First-principles data

Q: What does r2SCAN with a full core hole give for an O atom (neighbours Zn at 1.89 Å (which has 4 O), Zn at 1.97 Å (4 O), In at 2.35 Å (6 O), In at 2.40 Å (6 O)) in amorphous In-Ga-Zn-O (In:Ga:Zn = 3:1:2) (undefected host, quenched structure no. 7, broadening width 1 eV, energies corrected to reproduce the experimental peak in ZnO) (remark: not checked against measurements; a learned potential made the glass)?
A: The peak cross-section of the O K-edge absorption (1st of 2 peaks) is 0.85 Mb and the peak cross-section of the O K-edge absorption (2nd of 2 peaks) is 0.90 Mb.

Q: What does HSE06 ΔSCF give for an O atom (bonded to 3 Al at 1.72 to 1.93 Å; 4.1 Å from the defect's centre; 3.3 Å into the amorphous Al2O3 from the interface) at an O vacancy (charge 0; 2.8 Å into the amorphous Al2O3 from the interface) in a stack of Al2O3 on As-terminated In0.5Ga0.5As(001) (remark: atoms' shifts narrowly missed their lab check; one small model of the interface; the alloy is an ordered stand-in)?
A: The core-level O 1s binding-energy shift (relative to the same atom without the defect) is -0.26 eV.